ordered Ta0.5Nb0.5P in Pm by PBEsol -> density of states within about 0.4 eV of the Fermi level 0.459 states/eV per atom
Fe2CoPt in Amm2 by r2SCAN -> density of states within about 0.4 eV of the Fermi level 0.801 states/eV per atom, spin polarisation near the Fermi level -67.70 %, largest spin moment on one atom 3.160 μB
WTaS4 in Pm, on the lattice of WReS4 by LDA -> density of states within about 0.4 eV of the Fermi level 0.424 states/eV per atom
WGeSi in Pmc2_1 by PBE -> density of states within about 0.4 eV of the Fermi level 0.120 states/eV per atom
Ta2WCo9 in R3m, +1.5% uniaxial strain along [0001] by WC -> density of states within about 0.4 eV of the Fermi level 0.969 states/eV per atom
GePtS2Se2 in P3m1, +1.5% biaxial strain in the (0001) plane by PBE+D3(BJ) (remark: doubtful: the average over energy may be far from the value at the Fermi level itself, and can even change the other way) -> density of states within about 0.4 eV of the Fermi level 0.195 states/eV per atom
ordered Sn1.5Si3.5C in P3m1, at 4 GPa by PBE -> density of states within about 0.4 eV of the Fermi level 0.200 states/eV per atom
Al3N2P in P3m1 by PBEsol -> density of states within about 0.4 eV of the Fermi level 0.080 states/eV per atom
Nb5N6 in P63/mcm, +2% biaxial strain in the (11-20) plane by r2SCAN (remark: doubtful) -> density of states within about 0.4 eV of the Fermi level 0.289 states/eV per atom
CrReCo2P2 in Pmn2_1 by PBE (remark: doubtful: the average over energy may be far from the value at the Fermi level itself, and can even change the other way) -> density of states within about 0.4 eV of the Fermi level 0.796 states/eV per atom
Ag5SnPbO6 in P312, -2.25% uniaxial strain along [11-20] by r2SCAN -> density of states within about 0.4 eV of the Fermi level 0.116 states/eV per atom
β-MoTe2, +1% uniaxial strain along [010] by r2SCAN -> density of states within about 0.4 eV of the Fermi level 0.312 states/eV per atom
Hf2WVO8 in Cmmm by r2SCAN+rVV10 -> density of states within about 0.4 eV of the Fermi level 0.296 states/eV per atom, spin polarisation near the Fermi level 73.85 %, largest spin moment on one atom 2.323 μB
Fe2Co3PtNi6 in Pm by optB88-vdW -> density of states within about 0.4 eV of the Fermi level 1.068 states/eV per atom, spin polarisation near the Fermi level -50.09 %, largest spin moment on one atom 2.775 μB
Sn6P3I2Cl in C2/m, at 0.5 GPa by r2SCAN -> density of states within about 0.4 eV of the Fermi level 0.113 states/eV per atom
TaNb2Co3 in P4/mmm, spins alternating (100) planes by PBEsol -> density of states within about 0.4 eV of the Fermi level 1.077 states/eV per atom, largest spin moment on one atom 0.116 μB, energy relative to the ferromagnetic start -101.6 meV per Co atom